Calculated properties

rVV10 predicts that the neutral point defect Ag_Cu in Ag1 Cu1 S6 (No. 2) (periodic cell with 32 atoms) has a mean density of states in a window of roughly ±0.4 eV centred on EF of 0.327 states/eV per atom. PBEsol predicts that the point defect Ge_Si in Ir3 Si1 (No. 140) (doped with 12.5% germanium) has a mean density of states in a window of roughly ±0.4 eV centred on EF of 0.589 states/eV per atom. r2SCAN-L predicts that Pt1 Se6 Ti3 (No. 148) (remark: doubtful: the average over energy may be far from the value at the Fermi level itself, and can even change the other way) has a mean density of states in a window of roughly ±0.4 eV centred on EF of 0.555 states/eV per atom. r2SCAN predicts that Ga substituting for B in SrIr2B2 (Fddd) (1 in 12) has a mean density of states in a window of roughly ±0.4 eV centred on EF of 0.185 states/eV per atom. HSE06 gives a neutral Al vacancy (site 3 of 3) in La2Au3GaAl4 (P-4m2) (30-atom cell) a mean density of states in a window of roughly ±0.4 eV centred on EF of 0.420 states/eV per atom. mBEEF gives Ca4 La1 S1 Te7 Y3 (No. 12) (middle pair) a mean density of states in a window of roughly ±0.4 eV centred on EF of 0.447 states/eV per atom. r2SCAN+SOC gives Au1 Ba1 Cu1 (No. 187) (remark: doubtful) a mean density of states in a window of roughly ±0.4 eV centred on EF of 0.395 states/eV per atom. PBEsol predicts that the neutral point defect V_Pt in As1 Ba2 Ga1 Pt6 (No. 166) (periodic cell with 30 atoms) has a mean density of states in a window of roughly ±0.4 eV centred on EF of 0.385 states/eV per atom.